First-principles data

## (0001)-oriented β-Si3N4 with surface concentrations of 6.0 × 10¹⁴ NH2/cm² and 6.0 × 10¹⁴ NH/cm², O atom (in a molecule with no bond to the surface; bonded to H and C; donating an H bond to N) of intact adsorbed HCOOH, 0.67 nm⁻² coverage
r²SCAN on r²SCAN+rVV10 geometries results
Bader effective charge of oxygen in the ground state: -1.25 e
final-state Bader charge of O, including the core-hole charge: -0.71 e
adsorbate's uptake of Bader electrons in response to core ionisation (overstates the charge transfer): 0.17

## hydroxylated α-Al2O3(0001), with 15.3 bridging OH per nm², surface O atom (bonded to Al, and to Si of the adsorbate; accepting an H bond from O; 0.3 Å above the adsorbate-free surface's top heavy atom) beside the adsorbed product of the step O-H* + SiCl4 → O-SiCl3* + HCl, coverage 0.73 per nm²
r²SCAN on r²SCAN+rVV10 geometries results
remark: the product may have lower forms
Bader effective charge of oxygen in the ground state: -1.60 e
final-state Bader charge of O, including the core-hole charge: -0.92 e

## orthorhombic Hf0.5Zr0.5O2 capacitor with TiN(111) electrodes, O atom (bonded to 2 Hf at 2.02 to 2.07 Å and 1 Zr at 2.14 Å; 3.5 Å into the orthorhombic Hf0.5Zr0.5O2 from the electrode's outer plane that the polarization points away from) in a stack
r²SCAN results
remark: one small model of the interface; the stack's own moments are left out
Bader atomic charge QB(O) in the electronic ground state: -1.35 e
on-site electron population difference, core-hole state minus ground state, in bands within ~1 eV of EF: 0.00

## α-cristobalite SiO2(101) with 4.9 single silanols per nm², O atom (in C9H24HfN3O3; bonded to 2 O) of the adsorbed product of the step O-Hf(NEtMe)3* + O3 → O-Hf(NEtMe)2(NMeCHMe-OOOH)* (earlier: Hf(NEtMe)4 binds at O-H and loses NEtMe as HNEtMe), coverage 0.61 per nm²
r²SCAN on r²SCAN+rVV10 geometries results
remark: the product may have lower forms; less sure, as electrons probably drifted into a level that the hole pulls down
final-state Bader charge of O, including the core-hole charge: -0.03 e
adsorbate's uptake of Bader electrons in response to core ionisation (overstates the charge transfer): 0.10